We ran PET-OMat-S (machine-learned potential) on a sheet of Cr3CoS4Br4 and found that its alloy formation energy referenced to the corresponding CrSBr and CoSBr sheets is 24.54 meV atom⁻¹.
When Cd substituting for In in InGaAlSb3 (P3m1) (under +1% of biaxial strain in the (0001) plane (on the ordered crystal's own axes), 1 in 4) is calculated with AM05, the calculated energy gap between occupied and unoccupied states is 0.000 eV.
When a (001)-oriented surface of Co₃Fe₂ (I4/mmm) (14.2 Å thick film) is calculated with MEAM (force field), the surface formation energy is 2.7 J/m2.
When Ta₃HfSe₅O₃ (Pmm2) is calculated with DFT (PBEsol), the mass density is 8.367 g cm⁻³, the nearest-neighbor distance averaged over all atoms is 2.205 Å, the length of lattice vector a is 3.334 Å, the unit-cell parameter b is 8.921 Å, the lattice parameter c is 7.768 Å and the O–neighbour distance averaged over the 3 closest atoms is 2.093 Å.
We ran BLYP on a (101̄1)-oriented surface of corundum-type Ti₂O₃ (4.2 Å thick film) (remark: doubtful: it includes the strain energy of another functional's geometry) and found that its surface formation energy is 1.2 J/m2.
We ran MACE-MPA-0 (machine-learned potential) on a (110)-oriented surface of B1 ScS (9.1 Å thick film) and found that its surface formation energy is 0.9 J/m2.
When Nb₂Ta₃Si₄C (Imm2) is calculated with DFT (PBEsol) (remark: doubtful: the cell and its end members may not have kept one structure), the mixing energy relative to Ta₃Nb₂C₅ and Ta₃Nb₂Si₅ in the Immm structure is 63.45 meV atom⁻¹.
When the (111) surface of NaPb3 (Pm-3m) (14.0 Å film) is calculated with DFT (PBEsol), the WF is 3.7 eV.
When TaTe₄ (P4/mcc) is calculated with DFT (PBEsol), the E_form is -0.3 eV/atom.
When a two-dimensional (2D) nanosheet of Ga₃SeS₂ (C2/m) (1-layer) is calculated with PBE+D3(BJ), the CBM depth below vacuum is 3.8 eV.
We ran DFT (r2SCAN) on the (11-20) surface of hexagonal-diamond Ge (P63/mmc) (4.0 Å film, hydrogen-capped) and found that its film thickness t between the outermost non-hydrogen atom centers is 1.925 Å and its shortest distance between non-H atoms is 2.422 Å.
We ran DFT (PBE) on the (100) surface of Ga5As4Sb (Imm2) (8.2 Å film) and found that its calculated band-gap energy is 0.9 eV.
We ran DFT (PBE) on a (100)-oriented surface of Al₂In₂Sr (Imm2) (7.1 Å thick film) and found that its nearest-neighbor distance averaged over all atoms is 2.916 Å, its geometric slab thickness excluding atomic radii is 5.418 Å and its smallest interatomic separation is 2.708 Å.
We ran DFT-LDA on a substitutional Ga impurity at the Si site (site 1 of 2) in alpha-Si₃N₄ (P31c) (1/12 substitution) (remark: doubtful) and found that its net spin magnetic moment per cell is 0.480 Bohr magnetons and its largest on-site spin moment is 0.136 Bohr magnetons.
When Al₅Ni (P2/m) is calculated with EAM (force field), the atomic volume is 15 A^3/atom.
We ran DFT (PBEsol) on a substitutional As impurity at the Ge site in ordered RuGe₀.₂₅Si₀.₇₅ (R3) (1/4 substitution) and found that its substitution energy E_sub is 0.5 eV.
When Ga5AlP2NAs3 (Pm) is calculated with DFT (PBEsol), the atomic volume is 20 A^3/atom.
We ran HSE06@PBE on a sheet of Sb6SSe2Te6 (Cm) (2 layers) (remark: doubtful) and found that its VBM depth below vacuum is 4.5 eV.
We ran Stillinger-Weber (force field) on Cd₅ZnS₂Se₄ (R3) and found that its θD^el is 280.7 K.
We ran DFT (r2SCAN) on a (110)-oriented surface of CuSe (F4̄3m) (5.7 Å thick film) and found that its density of electronic states g(E) within roughly 0.2 eV on either side of the Fermi level is 1.164 states/eV per atom.
We ran HSE06@PBE on a two-dimensional (2D) nanosheet of ordered AlSe₀.₅S₀.₅ (R3m) (number of layers: 2) (remark: doubtful) and found that its VBM depth below vacuum is 6.4 eV.
When a (101)-oriented surface of Ni₂SrGe₂ (I4/mmm) (3.8 Å thick film) is calculated with DFT (PBEsol), the nearest-neighbor distance averaged over all atoms is 2.391 Å, the geometric slab thickness excluding atomic radii is 3.125 Å and the smallest interatomic separation is 2.254 Å.
We ran DFT (r2SCAN) on a substitutional W impurity at the Mo site in A15 Mo₃Si (Pm3̄n) (16.7% W doping) and found that its density of electronic states g(E) within roughly 0.4 eV on either side of the Fermi level is 0.435 states/eV per atom.
When a (112̄0)-oriented surface of ordered MgS₀.₅Se₀.₅ (R3̄m) (7.5 Å thick film) is calculated with DFT (PBEsol), the VBM depth below vacuum is 5.2 eV.